First-principles data

Formula; Symmetry; Method; Result; measured
Na9Cu7O8; Amm2; r2SCAN+U; "shear modulus 21 GPa; Young's modulus 56 GPa"; -
ZrTeO4; C2/c, No. 15; r2SCAN meta-GGA; net magnetic moment 0.00 μB/atom; -
As2Se2S; P21, No. 4; HSE06 hybrid DFT; theoretical band gap 1.84 eV; As2Se2S (amorphous): optical gap = 1.94 eV
ZnCN2 (zinc cyanamide); I-4m2, No. 119; an optimally tuned hybrid (PBE-based, with a spin-orbit correction); theoretical excess of the least direct gap over the band gap, by the optimally tuned hybrid 0.62 eV; -